Relaxed structures from a DFT study of interstitial W at the 1/2⟨111⟩ edge dislocation in W (Im-3m)

They can include metastable forms and reference structures, such as a clean host or a free molecule. Learned potentials proposed many of the starting structures, and made any amorphous part.

The defect in the dipole's cell (W610), relaxed in PBEsol with the first 430 atoms held:
610
Lattice="39.8148 0 0 0.4843 31.2347 -2.5757 0 0 7.7272" pbc="T T T"
W 19.298 15.622 -1.289
W 0.711 15.689 -1.291
W 3.355 15.82 -1.294
W 16.659 15.759 -1.286
W 6.01 15.929 -1.294
W 14.012 15.882 -1.284
W 8.679 15.984 -1.291
W 11.351 15.967 -1.287
W 0.592 20.234 -1.29
W 3.272 20.339 -1.292
W 16.762 20.297 -1.286
W 5.967 20.417 -1.292
W 11.377 20.444 -1.288
W 14.076 20.389 -1.286
W 8.672 20.455 -1.29
W 0.388 24.712 -1.285
W 3.152 24.807 -1.289
W 16.925 24.777 -1.291
W 5.909 24.88 -1.291
W 8.663 24.918 -1.29
W 11.415 24.911 -1.289
W 14.168 24.861 -1.289
W 40.011 29.091 -1.287
W 3.028 29.21 -1.289
W 17.08 29.177 -1.29
W 5.849 29.31 -1.29
W 14.257 29.289 -1.29
W 8.653 29.368 -1.291
W 11.45 29.361 -1.29
W 5.374 9.097 -0.057
W 7.901 9.272 -0.063
W 0.574 0.068 -0.001
W 17.627 0.074 -0.002
W 3.426 0.197 -0.001
W 14.772 0.211 -0.003
W 6.273 0.311 -0.003
W 11.928 0.324 0
W 9.102 0.365 -0.002
W 26.237 4.12 -0.001
W 29.012 4.095 0
W 31.789 4.123 0.001
W 23.455 4.192 0
W 34.573 4.195 0
W 20.657 4.295 0.002
W 37.372 4.295 -0.003
W 0.37 4.408 -0.006
W 17.84 4.415 0.005
W 3.21 4.536 -0.01
W 14.991 4.553 0.006
W 6.105 4.687 -0.01
W 12.079 4.715 -0.001
W 9.093 4.819 0
W 23.569 8.638 -0.002
W 26.292 8.576 -0.002
W 29.019 8.553 -0.001
W 31.748 8.574 0.001
W 34.474 8.634 0.002
W 20.855 8.729 0.001
W 37.193 8.722 -0.002
W 18.154 8.838 0.008
W 39.901 8.827 -0.008
W 2.76 8.949 -0.023
W 15.489 8.968 0.026
W 10.375 9.293 0.041
W 29.024 13.022 -0.001
W 31.713 13.048 0.002
W 23.664 13.137 -0.005
W 26.338 13.055 -0.004
W 34.39 13.124 0.003
W 37.052 13.234 0.002
W 21.007 13.252 -0.003
W 18.364 13.384 -0.001
W 39.701 13.363 0
W 2.523 13.502 -0.004
W 15.731 13.528 0.002
W 5.157 13.643 -0.005
W 7.801 13.742 -0.004
W 13.098 13.666 0.002
W 10.452 13.753 0
W 18.472 17.949 0.001
W 39.592 17.923 -0.003
W 2.43 18.047 -0.005
W 5.097 18.148 -0.005
W 15.82 18.071 0.002
W 7.779 18.21 -0.003
W 10.468 18.217 0
W 13.151 18.166 0.002
W 2.308 22.552 -0.002
W 5.031 22.632 -0.004
W 15.933 22.578 -0.001
W 7.758 22.681 -0.003
W 10.486 22.687 -0.001
W 13.212 22.651 0
W 2.158 26.983 0
W 16.072 27.02 -0.002
W 4.952 27.076 -0.002
W 7.733 27.134 -0.003
W 10.508 27.145 -0.002
W 13.285 27.104 -0.001
W 38.972 31.217 -0.001
W 12.895 9.13 0.063
W 7.845 6.914 1.249
W 22.458 2.027 1.288
W 36.509 2.071 1.286
W 19.623 2.152 1.289
W 39.346 2.193 1.285
W 2.385 2.325 1.284
W 16.77 2.29 1.288
W 13.895 2.44 1.286
W 5.261 2.468 1.286
W 8.141 2.579 1.282
W 11.014 2.568 1.288
W 28.098 6.325 1.287
W 30.85 6.332 1.288
W 22.591 6.436 1.289
W 25.346 6.362 1.287
W 33.605 6.383 1.288
W 19.829 6.534 1.292
W 36.365 6.465 1.286
W 17.058 6.646 1.3
W 39.13 6.564 1.281
W 2.091 6.674 1.271
W 4.908 6.789 1.259
W 14.248 6.765 1.31
W 11.331 6.902 1.325
W 25.418 10.831 1.284
W 28.12 10.79 1.286
W 30.826 10.796 1.288
W 33.528 10.847 1.29
W 22.728 10.913 1.284
W 36.219 10.936 1.29
W 20.054 11.022 1.287
W 38.894 11.047 1.287
W 17.401 11.149 1.293
W 1.731 11.175 1.279
W 4.355 11.326 1.27
W 14.775 11.3 1.302
W 6.958 11.479 1.267
W 9.565 11.543 1.288
W 12.173 11.461 1.306
W 36.124 15.464 1.291
W 20.178 15.576 1.285
W 38.766 15.598 1.287
W 1.592 15.734 1.284
W 17.539 15.714 1.289
W 14.896 15.844 1.292
W 4.239 15.86 1.281
W 12.24 15.945 1.29
W 6.899 15.955 1.283
W 9.57 15.986 1.287
W 1.483 20.271 1.284
W 17.653 20.261 1.288
W 4.169 20.369 1.283
W 6.868 20.435 1.285
W 12.278 20.431 1.289
W 14.973 20.361 1.29
W 9.574 20.457 1.287
W 1.309 24.746 1.289
W 17.845 24.745 1.283
W 4.072 24.835 1.286
W 15.086 24.836 1.286
W 6.828 24.898 1.285
W 9.58 24.921 1.286
W 12.332 24.899 1.287
W 1.141 29.131 1.288
W 18.025 29.135 1.285
W 3.97 29.246 1.286
W 6.786 29.336 1.285
W 12.383 29.343 1.285
W 15.196 29.255 1.286
W 9.586 29.374 1.285
W 3.644 8.994 2.544
W 6.228 9.16 2.504
W 8.746 9.3 2.54
W 18.579 0.028 2.575
W 1.525 0.112 2.575
W 4.377 0.238 2.574
W 15.724 0.166 2.573
W 7.218 0.338 2.571
W 12.874 0.291 2.574
W 10.042 0.362 2.574
W 27.163 4.106 2.575
W 29.937 4.099 2.576
W 32.716 4.143 2.576
W 24.384 4.164 2.575
W 35.505 4.226 2.575
W 21.591 4.258 2.577
W 38.308 4.331 2.572
W 1.313 4.449 2.568
W 18.781 4.373 2.579
W 15.946 4.505 2.583
W 4.167 4.583 2.566
W 7.089 4.737 2.574
W 13.058 4.661 2.581
W 10.076 4.81 2.566
W 24.476 8.614 2.573
W 27.2 8.563 2.574
W 29.928 8.555 2.576
W 32.656 8.59 2.577
W 21.758 8.696 2.575
W 35.381 8.661 2.577
W 19.052 8.8 2.581
W 38.098 8.755 2.572
W 0.982 8.865 2.564
W 16.375 8.921 2.593
W 13.754 9.07 2.625
W 11.222 9.255 2.642
W 27.232 13.038 2.573
W 29.921 13.024 2.576
W 24.554 13.105 2.571
W 32.607 13.068 2.578
W 21.891 13.211 2.572
W 35.28 13.158 2.579
W 19.244 13.339 2.574
W 37.936 13.276 2.577
W 0.766 13.408 2.574
W 16.608 13.479 2.577
W 3.401 13.55 2.571
W 13.976 13.623 2.578
W 6.037 13.683 2.571
W 11.336 13.732 2.577
W 8.685 13.758 2.573
W 19.353 17.905 2.576
W 0.66 17.966 2.572
W 16.705 18.033 2.577
W 3.317 18.084 2.57
W 14.043 18.138 2.578
W 5.99 18.174 2.571
W 8.675 18.219 2.573
W 11.364 18.205 2.576
W 0.498 22.487 2.577
W 16.838 22.548 2.574
W 3.215 22.581 2.572
W 14.12 22.63 2.576
W 5.939 22.653 2.572
W 8.667 22.688 2.573
W 11.395 22.68 2.575
W 40.102 26.911 2.577
W 3.09 27.016 2.574
W 17.005 26.986 2.572
W 5.88 27.1 2.573
W 8.658 27.144 2.573
W 11.433 27.137 2.574
W 14.212 27.08 2.574
W 20.015 31.216 2.575
W 3.022 6.712 3.841
W 5.87 6.835 3.829
W 5.223 11.382 3.842
W 7.826 11.514 3.846
W 20.57 2.109 3.864
W 37.454 2.111 3.861
W 0.48 2.236 3.86
W 17.724 2.243 3.864
W 3.342 2.372 3.86
W 14.856 2.39 3.862
W 6.223 2.512 3.862
W 11.973 2.532 3.86
W 9.099 2.584 3.859
W 26.263 6.345 3.862
W 29.015 6.322 3.863
W 31.768 6.345 3.864
W 23.51 6.408 3.863
W 34.524 6.407 3.863
W 20.75 6.499 3.866
W 37.286 6.497 3.86
W 0.238 6.599 3.854
W 17.984 6.607 3.872
W 15.193 6.724 3.884
W 8.96 6.919 3.85
W 12.319 6.864 3.899
W 26.318 10.813 3.861
W 29.022 10.786 3.862
W 31.728 10.808 3.864
W 23.624 10.882 3.859
W 34.427 10.874 3.866
W 20.943 10.983 3.861
W 37.113 10.971 3.865
W 18.283 11.105 3.866
W 39.78 11.088 3.86
W 2.609 11.222 3.852
W 15.648 11.246 3.874
W 13.041 11.413 3.883
W 10.437 11.53 3.874
W 21.058 15.53 3.86
W 37.005 15.508 3.865
W 39.646 15.643 3.862
W 18.419 15.668 3.863
W 2.473 15.778 3.858
W 15.778 15.802 3.867
W 5.124 15.897 3.857
W 13.127 15.916 3.867
W 7.788 15.974 3.86
W 10.46 15.981 3.864
W 18.542 20.222 3.863
W 39.518 20.195 3.863
W 2.377 20.306 3.859
W 15.868 20.331 3.865
W 5.068 20.395 3.859
W 7.77 20.447 3.861
W 13.178 20.412 3.865
W 10.476 20.453 3.863
W 2.231 24.778 3.863
W 16.005 24.808 3.861
W 4.99 24.859 3.861
W 7.746 24.911 3.861
W 10.498 24.919 3.862
W 13.25 24.882 3.862
W 39.063 29.049 3.864
W 18.971 29.092 3.86
W 2.086 29.171 3.863
W 16.137 29.217 3.861
W 4.91 29.28 3.861
W 13.319 29.319 3.861
W 7.72 29.356 3.861
W 10.518 29.371 3.861
W 16.676 0.12 5.149
W 5.325 0.277 5.149
W 13.822 0.253 5.149
W 8.161 0.356 5.148
W 36.438 4.259 5.149
W 39.246 4.369 5.146
W 2.259 4.491 5.142
W 5.133 4.634 5.141
W 11.078 4.768 5.137
W 25.384 8.593 5.149
W 39.001 8.79 5.146
W 1.873 8.905 5.135
W 4.513 9.043 5.108
W 7.064 9.223 5.073
W 28.128 13.027 5.149
W 25.445 13.078 5.147
W 22.777 13.173 5.147
W 20.125 13.295 5.148
W 1.645 13.455 5.149
W 4.278 13.598 5.146
W 6.918 13.717 5.147
W 38.711 17.879 5.149
W 1.544 18.008 5.147
W 4.206 18.118 5.146
W 6.884 18.195 5.147
W 17.742 22.515 5.148
W 4.122 22.608 5.147
W 6.848 22.669 5.148
W 17.939 26.949 5.147
W 6.806 27.119 5.148
W 9.583 27.148 5.149
W 15.141 27.052 5.149
W 39.438 0.025 5.15
W 2.475 0.155 5.151
W 10.984 0.347 5.151
W 25.311 4.14 5.151
W 28.088 4.098 5.151
W 30.863 4.108 5.152
W 22.524 4.224 5.152
W 33.644 4.167 5.151
W 19.72 4.334 5.154
W 16.896 4.459 5.158
W 14.028 4.606 5.156
W 8.095 4.783 5.159
W 28.11 8.556 5.15
W 30.838 8.562 5.152
W 33.565 8.611 5.153
W 22.663 8.666 5.15
W 36.287 8.69 5.151
W 19.952 8.763 5.154
W 17.263 8.878 5.163
W 14.616 9.017 5.187
W 12.057 9.2 5.225
W 9.556 9.3 5.156
W 30.817 13.033 5.152
W 33.499 13.094 5.154
W 36.167 13.195 5.154
W 38.819 13.319 5.152
W 17.486 13.431 5.151
W 14.854 13.577 5.154
W 12.218 13.703 5.154
W 9.568 13.762 5.15
W 17.589 17.992 5.153
W 14.932 18.106 5.154
W 9.572 18.221 5.15
W 12.259 18.189 5.153
W 1.403 22.52 5.151
W 15.027 22.606 5.151
W 9.577 22.69 5.15
W 12.304 22.668 5.151
W 1.223 26.947 5.152
W 4.022 27.047 5.15
W 12.358 27.123 5.15
W 38.021 31.173 5.15
W 35.567 2.032 6.438
W 21.515 2.067 6.44
W 18.675 2.197 6.44
W 38.399 2.151 6.436
W 1.431 2.28 6.436
W 15.814 2.339 6.439
W 4.301 2.42 6.437
W 12.933 2.49 6.436
W 7.182 2.55 6.436
W 10.057 2.582 6.439
W 27.181 6.332 6.438
W 29.933 6.325 6.439
W 24.428 6.383 6.439
W 32.686 6.362 6.44
W 35.444 6.435 6.438
W 21.671 6.467 6.441
W 38.208 6.53 6.435
W 1.163 6.636 6.426
W 18.907 6.569 6.446
W 3.961 6.749 6.413
W 6.849 6.882 6.393
W 27.219 10.799 6.437
W 29.924 10.788 6.439
W 32.629 10.825 6.441
W 21.835 10.947 6.436
W 24.52 10.855 6.435
W 35.324 10.903 6.442
W 38.005 11.008 6.439
W 0.849 11.131 6.433
W 19.167 11.063 6.44
W 16.523 11.196 6.447
W 3.483 11.273 6.424
W 6.089 11.435 6.417
W 8.694 11.537 6.429
W 21.938 15.485 6.435
W 37.886 15.553 6.44
W 16.128 6.685 6.456
W 13.293 6.811 6.466
W 10.273 6.922 6.451
W 13.906 11.357 6.457
W 11.304 11.501 6.455
W 27.282 19.739 -1.287
W 29.9 19.716 -1.286
W 32.514 19.807 -1.287
W 24.671 19.869 -1.288
W 22.054 20.03 -1.286
W 35.13 19.956 -1.286
W 37.758 20.101 -1.288
W 19.419 20.172 -1.286
W 25.169 24.417 -1.278
W 34.72 24.486 -1.264
W 22.4 24.554 -1.291
W 37.472 24.603 -1.28
W 19.663 24.674 -1.291
W 28.54 28.656 -1.285
W 31.443 28.706 -1.29
W 25.644 28.762 -1.28
W 34.321 28.838 -1.291
W 22.76 28.919 -1.286
W 37.179 28.974 -1.286
W 19.91 29.055 -1.29
W 28.106 24.3 -1.22
W 31.91 24.354 -1.216
W 26.378 17.539 -0.001
W 29.027 17.491 -0.001
W 31.678 17.527 -0.001
W 34.319 17.639 -0.002
W 23.74 17.66 0
W 21.108 17.804 0
W 36.954 17.78 -0.001
W 26.514 22.034 -0.022
W 29.032 21.987 -0.003
W 31.547 22.015 0.023
W 23.941 22.212 -0.007
W 34.117 22.186 0.008
W 36.752 22.326 0.003
W 21.303 22.355 -0.004
W 39.425 22.445 0.001
W 18.63 22.475 -0.002
W 27.47 26.489 0.029
W 30.561 26.482 -0.031
W 33.525 26.634 0.009
W 24.511 26.659 -0.007
W 21.666 26.795 -0.005
W 36.374 26.762 0.005
W 18.864 26.915 -0.004
W 39.177 26.877 0.003
W 27.607 30.894 0
W 30.438 30.885 0.002
W 24.767 30.997 0.002
W 33.277 30.973 -0.001
W 21.914 31.13 0.002
W 36.126 31.095 -0.003
W 29.922 24.298 1.214
W 26.126 24.371 1.222
W 25.277 1.925 1.288
W 28.079 1.869 1.288
W 30.874 1.886 1.288
W 33.685 1.966 1.286
W 25.47 15.325 1.285
W 28.136 15.263 1.287
W 30.807 15.271 1.287
W 33.472 15.344 1.289
W 22.817 15.436 1.284
W 28.157 19.722 1.284
W 30.776 19.729 1.286
W 25.544 19.826 1.286
W 33.388 19.846 1.287
W 22.929 19.982 1.285
W 36.005 20.003 1.285
W 20.302 20.129 1.287
W 38.641 20.145 1.285
W 32.873 24.394 1.279
W 23.325 24.512 1.266
W 35.647 24.525 1.291
W 20.575 24.635 1.28
W 38.385 24.642 1.291
W 26.594 28.722 1.291
W 29.496 28.652 1.288
W 32.393 28.74 1.281
W 23.716 28.867 1.291
W 35.277 28.888 1.285
W 20.857 29.011 1.285
W 38.126 29.015 1.288
W 31.57 26.52 2.549
W 27.261 17.515 2.573
W 29.914 17.49 2.576
W 24.618 17.615 2.575
W 32.561 17.557 2.576
W 35.199 17.683 2.576
W 21.985 17.755 2.576
W 37.834 17.826 2.574
W 29.886 21.92 2.577
W 27.359 22.012 2.553
W 32.432 22.04 2.575
W 24.789 22.146 2.55
W 35.012 22.22 2.58
W 22.177 22.304 2.566
W 19.522 22.436 2.571
W 37.646 22.364 2.577
W 28.472 26.472 2.553
W 25.462 26.595 2.566
W 34.493 26.679 2.573
W 22.601 26.754 2.564
W 37.312 26.804 2.578
W 19.795 26.878 2.569
W 28.55 30.874 2.577
W 31.38 30.903 2.577
W 25.717 30.952 2.579
W 34.225 31.01 2.572
W 22.868 31.083 2.579
W 37.076 31.137 2.573
W 26.412 19.783 3.85
W 26.213 1.899 3.864
W 29.009 1.867 3.865
W 31.809 1.908 3.864
W 23.399 1.992 3.865
W 34.626 2 3.863
W 26.357 15.298 3.86
W 29.026 15.259 3.862
W 31.697 15.288 3.865
W 23.701 15.396 3.859
W 34.357 15.379 3.866
W 29.029 19.706 3.862
W 31.646 19.768 3.876
W 23.802 19.927 3.86
W 34.258 19.902 3.866
W 21.18 20.08 3.863
W 36.88 20.053 3.863
W 26.607 24.225 3.87
W 29.035 24.2 3.862
W 31.459 24.201 3.855
W 24.109 24.448 3.853
W 33.949 24.42 3.876
W 21.46 24.594 3.855
W 36.59 24.563 3.873
W 18.745 24.71 3.86
W 39.304 24.677 3.866
W 27.568 28.666 3.869
W 30.469 28.656 3.86
W 24.68 28.808 3.869
W 33.356 28.782 3.858
W 36.229 28.93 3.863
W 21.808 28.965 3.863
W 28.141 17.494 5.149
W 25.496 17.573 5.15
W 28.176 21.925 5.149
W 23.046 22.248 5.148
W 20.41 22.394 5.15
W 20.728 26.838 5.149
W 32.328 30.933 5.148
W 35.173 31.051 5.148
W 30.794 17.506 5.152
W 33.44 17.597 5.151
W 22.861 17.706 5.15
W 36.076 17.731 5.151
W 20.228 17.852 5.152
W 30.703 21.998 5.172
W 25.63 22.067 5.153
W 33.27 22.122 5.178
W 35.879 22.275 5.162
W 38.533 22.406 5.156
W 26.455 26.54 5.18
W 29.544 26.469 5.177
W 32.571 26.572 5.162
W 23.544 26.707 5.154
W 35.437 26.725 5.164
W 38.246 26.841 5.157
W 26.666 30.918 5.151
W 29.496 30.871 5.151
W 23.819 31.038 5.155
W 20.963 31.176 5.152
W 27.146 1.881 6.44
W 29.942 1.874 6.439
W 32.746 1.935 6.439
W 24.339 1.957 6.44
W 27.246 15.278 6.438
W 29.917 15.26 6.439
W 32.585 15.313 6.44
W 24.584 15.358 6.436
W 35.242 15.418 6.441
